{"formula": "Sr3CaZr4N8", "sg": "C2/m", "xc": "r2SCAN-L", "remark": "doubtful: it includes the strain energy of another functional's geometry", "enthalpy of mixing ΔH_mix from the Imma end members CaZrN2 and SrZrN2 [meV per atom]": 35.90}